{"compound": "Ti4Hf2Ir4Co2Al3Ga", "space_group": "Fmm2", "method": "HSE", "energy of formation [eV/atom]": -0.69}
{"compound": "IrTiP", "space_group": "P-62m, No. 189", "system": "(10-10) surface plane, film thickness 10.7 Å", "method": "r²SCAN", "surface energy [J/m2]": 2.33}
{"compound": "ilmenite-type magnesium metasilicate", "system": "Re substituting for Mg (Re(Mg)), 1/14 substitution", "method": "BLYP", "net spin moment of the cell [μB]": 1}
{"compound": "InCo2U2", "space_group": "P4/mbm, No. 127", "system": "Zn substituting for In (Zn(In)), 16.7% Zn doping", "method": "r²SCAN", "density of states within about 0.4 eV of the Fermi level [states/eV per atom]": 1.796}